Task: estimate the LDA result for beta-CdH2O2 ((0001) biaxial strain, ε∥ = +1%, ε⊥ = 0).
Answer: strain energy 1.113 meV per atom and average in-plane stress (σxx + σyy)/2 (tensile > 0) 1.875 GPa

Task: estimate the RPBE result for Ruddlesden-Popper Mo2O7Sr3 (I4/mmm, #139) ((001) in-plane biaxial strain of -1%) (remark: doubtful).
Answer: strain energy 2.616 meV per atom

Task: estimate the r2SCAN result for Sn3SeTe2 (P-3m1) (+2.4% biaxial strain in the (0001) plane).
Answer: strain energy 7.487 meV per atom and average in-plane stress (σxx + σyy)/2 (tensile > 0) 1.607 GPa

Q: What does MACE-MPA-0 (machine-learned potential) give for hexagonal C2SiTaTi2 (P6_3mc, #186) ((0001) in-plane biaxial strain of +0.75%)?
A: The strain energy is 1.626 meV per atom and the average in-plane stress (σxx + σyy)/2 (tensile > 0) is 2.811 GPa.

Task: estimate the SevenNet-0 (machine-learned potential) result for monoclinic AsCu2Mn2Sb (P2_1/m, #11) (-1.5% strain applied along the [100] axis).
Answer: strain energy 0.509 meV per atom and σ (uniaxial, tension positive) -0.671 GPa

Task: estimate the PET-OMat-S (machine-learned potential) result for WMoCo2Al4 (Pmm2) (+1% biaxial strain in the (001) plane) (remark: not the ground state).
Answer: strain energy 1.900 meV per atom and average in-plane stress (σxx + σyy)/2 (tensile > 0) 2.183 GPa

Q: What does SevenNet-l3i5 (machine-learned potential) give for orthorhombic Ga3PdSr (Cmcm, #63) (+2% strain applied along the [100] axis) (remark: doubtful: it relaxed to a cell whose proportions differ from the given one's by over 8%)?
A: The strain energy is 0.739 meV per atom and the σ (uniaxial, tension positive) is 0.561 GPa.

Q: What does PBE give for rhombohedral sodium niobate (R3c, #161) (+1.5% strain applied along the [0001] axis)?
A: The strain energy is 1.144 meV per atom and the σ (uniaxial, tension positive) is 2.193 GPa.

Task: estimate the PET-OMat-S (machine-learned potential) result for W3Mo5N8 (C2/m) (-2% uniaxial strain along [001]).
Answer: strain energy 5.506 meV per atom and σ (uniaxial, tension positive) -9.089 GPa

Q: What does MACE-MPA-0 (machine-learned potential) give for HfTiB4 (P6/mmm) (+2.4% uniaxial strain along [0001])?
A: The strain energy is 7.494 meV per atom and the σ (uniaxial, tension positive) is 10.47 GPa.

Q: What does PBEsol give for rhombohedral bismuth cobaltite (R3c, #161) ((0001) biaxial strain, ε∥ = +2%, ε⊥ = 0) (remark: doubtful)?
A: The strain energy is 10.92 meV per atom.

Q: What does GFN1-xTB (tight binding) give for lonsdaleite germanium ((0001) in-plane biaxial strain of +1.5%)?
A: The strain energy is 4.786 meV per atom and the average in-plane stress (σxx + σyy)/2 (tensile > 0) is 2.044 GPa.

Task: estimate the MS2 result for zinc-blende BeSe (F-43m) (+1% uniaxial strain along [110]).
Answer: strain energy 0.688 meV per atom and σ (uniaxial, tension positive) 1.442 GPa

Task: estimate the BLYP result for tetragonal GeS2SiZr2 (P-4m2, #115) ((001) in-plane biaxial strain of +0.8%).
Answer: strain energy 1.530 meV per atom and average in-plane stress (σxx + σyy)/2 (tensile > 0) 1.710 GPa

Q: What does MACE-MPA-0 (machine-learned potential) give for Y2GeSiO7 (Cm) (+1.5% biaxial strain in the (010) plane, other dimensions held)?
A: The strain energy is 5.801 meV per atom and the average in-plane stress (σxx + σyy)/2 (tensile > 0) is 4.302 GPa.

Q: What does PBEsol give for monoclinic Ge3Si (Cm, #8) ((001) in-plane biaxial strain of -1.5%)?
A: The strain energy is 5.102 meV per atom and the average in-plane stress (σxx + σyy)/2 (tensile > 0) is -2.459 GPa.